Computed values

- Hg2BeTe3 (space group #156), Ag_Hg defect (site 2 of 4), 6.25% Ag doping: HSE06 (remark: doubtful) net spin moment of the cell 0.000 μB, largest spin moment on one atom 0.000 μB
- ScY3Mg2 (space group #123): PBEsol lowest optical phonon at the zone centre (negative if imaginary) 67.11 cm⁻¹
- Au4Si, thin film exposing the (110) face, thickness ≈ 8 Å, Cu substituted for the outermost Au: PBEsol ionization energy 4.9 eV
- TaRuCoGa (space group F-43m), (110) surface, 6.4 Å film: HISS density of states within about 0.2 eV of the Fermi level 0.201 states/eV per atom, spin polarisation near the Fermi level 16.22 %, largest spin moment on one atom 1.687 μB